DFT results

compound & system & theory & remark & result \\
\hline
hydroxylated α-cristobalite SiO2(101) (single silanols, 4.9 OH/nm²) & reaction O-BCl2* + H2 → O-BHCl* + HCl (co-reactant's ligand exchange; following O-H* + BCl3 → O-BCl2* + HCl; the grafted B is bonded to one O of the surface), simulation cell of area 1.63 nm² & r2SCAN+rVV10 & this method missed its lab check on barriers & energy barrier relative to the adsorbed reactants 1.59 eV; E(TS) − E(separated reactants) 1.51 eV; reverse activation energy relative to the adsorbed products 1.26 eV; overall ΔE‡ including the desorption step (greatest rise from any state to any that follows it) 1.59 eV \\
Si(100)-(2×1), with one OH and one H on each dimer, and every OH on the same side of the row & reaction O-H* + O-Sn(NMe2)3* → (O)2Sn(NMe2)2* + HNMe2 (later ligand exchange; following O-H* + Sn(NMe2)4 → O-Sn(NMe2)3* + HNMe2; the grafted Sn is bonded to one O of the surface), 1.18 nm² cell & r2SCAN+rVV10 & this method missed its lab check on barriers; may be largely strain & reaction barrier 0.33 eV; reverse activation energy relative to the adsorbed products 0.60 eV; overall ΔE‡ including the desorption step (greatest rise from any state to any that follows it) 0.64 eV \\
LiF (100) & ligand transfer F* + BBr3 → Br* + BFBr2, which hands Br to a top Li atom (originally bonded to 5 F), cell area 1.18 nm² & rev-vdW-DF2//r2SCAN+rVV10 & r2SCAN+rVV10 missed its lab check on barriers; a lower path may exist; the saddle may be that of another motion & activation barrier relative to the adsorbed state 0.45 eV; energy of the TS referenced to the separated reactants -0.20 eV; reverse barrier (from the adsorbed state) 0.46 eV \\
uncovered GaN(10-10) surface & reaction NH3 → NH2* + H* (dissociative adsorption), surface supercell of 0.99 nm² & RPBE//r2SCAN+rVV10 & r2SCAN+rVV10 missed its lab check on barriers & activation barrier relative to the adsorbed state 0.20 eV; apparent barrier referenced to separated reactants -0.82 eV; Ea,rev 0.26 eV \\